NiRh2S4 in Fd-3m
functional: r2SCAN meta-GGA
mean Bader basin volume (Ni): 12.9 Å³
mean Bader basin volume (Rh): 13.5 Å³
mean Bader basin volume (S): 18.4 Å³

CuMn4O8 in C2/m, no. 12
functional: r2SCAN+U
mean Bader basin volume (Cu): 10.7 Å³
mean Bader basin volume (Mn): 7.8 Å³
mean Bader basin volume (O): 13.7 Å³

NbPt2Cu in Pmmn, no. 59
functional: r2SCAN meta-GGA
mean Bader basin volume (Nb): 12.0 Å³
mean Bader basin volume (Pt): 18.2 Å³
mean Bader basin volume (Cu): 11.1 Å³

Ca4Cu3Ga in Pmm2, no. 25
functional: r2SCAN meta-GGA
mean Bader basin volume (Ca): 16.4 Å³
mean Bader basin volume (Cu): 31.5 Å³
mean Bader basin volume (Ga): 34.7 Å³

Rb3MgCd2Cl9 in P-3m1, no. 164
functional: r2SCAN+rVV10
mean Bader basin volume (Rb): 28.6 Å³
mean Bader basin volume (Mg): 5.4 Å³
mean Bader basin volume (Cd): 15.1 Å³
mean Bader basin volume (Cl): 30.9 Å³

MgAgP in P6_3/mmc, no. 194
functional: r2SCAN meta-GGA
mean Bader basin volume (Mg): 6.5 Å³
mean Bader basin volume (Ag): 21.4 Å³
mean Bader basin volume (P): 26.3 Å³

Ca2RhPtZn in Imm2, no. 44
functional: r2SCAN meta-GGA
mean Bader basin volume (Ca): 13.8 Å³
mean Bader basin volume (Rh): 26.7 Å³
mean Bader basin volume (Pt): 29.5 Å³
mean Bader basin volume (Zn): 18.4 Å³

K3Co2Cl2F5 in Imm2, no. 44
functional: r2SCAN+U
mean Bader basin volume (K): 18.0 Å³
mean Bader basin volume (Co): 9.4 Å³
mean Bader basin volume (Cl): 30.5 Å³
mean Bader basin volume (F): 13.7 Å³

Sr2IrSbN in P4/mmm, no. 123
functional: r2SCAN+rVV10
mean Bader basin volume (Sr): 19.0 Å³
mean Bader basin volume (Ir): 27.6 Å³
mean Bader basin volume (Sb): 41.8 Å³
mean Bader basin volume (N): 13.3 Å³

HfTi4Te8 in C2, no. 5
functional: r2SCAN+rVV10
mean Bader basin volume (Hf): 15.0 Å³
mean Bader basin volume (Ti): 11.6 Å³
mean Bader basin volume (Te): 36.3 Å³

CsAuI6 in P-1
functional: r2SCAN+rVV10
mean Bader basin volume (Cs): 38.5 Å³
mean Bader basin volume (Au): 24.7 Å³
mean Bader basin volume (I): 44.9 Å³

KPuH2Br8 in P-1
functional: r2SCAN+rVV10
mean Bader basin volume (K): 23.2 Å³
mean Bader basin volume (Pu): 18.0 Å³
mean Bader basin volume (H): 5.2 Å³
mean Bader basin volume (Br): 39.5 Å³